Computed values

r²SCAN run on reduced-density amorphous InGaZnO₄ (ρ = 4.75 g cm⁻³), In atom (neighbours O at 2.05, 2.09, 2.10 and 2.16 Å; H at 2.25 Å; nearest metal Ga at 3.23 Å; 2.25 Å from the defect) at an O vacancy holding one H (charge 0; as H on metal; the missing O was bonded to 2 In and 1 Ga; nearest metals Ga at 1.6 Å, In at 2.3 Å, In at 3.2 Å, Ga at 3.3 Å and In at 3.6 Å) (remark: not checked against measurements; a learned potential made the glass; this method's Ga and In couplings were 30 to 70% too small in two measured radicals; the isotropic part lacks core polarization; this form is never the stable one in HSE06) finished: A_iso(¹¹⁵In) = 318 MHz, ¹¹⁵In hyperfine interaction along the principal axis of weakest coupling = 311 MHz, ¹¹⁵In hyperfine coupling tensor principal component (intermediate in magnitude) = 312 MHz, A_max(¹¹⁵In) (hyperfine principal value of largest magnitude) = 332 MHz